Within r2SCAN+rVV10, triclinic PtB26N27 (space group P1, No. 1) is found to have a volume of 9.0 Å³ per atom.
Within r2SCANh, rhombohedral Sc3AlO6 (space group R-3, No. 148) is found to have a volume of 10.9 Å³ per atom.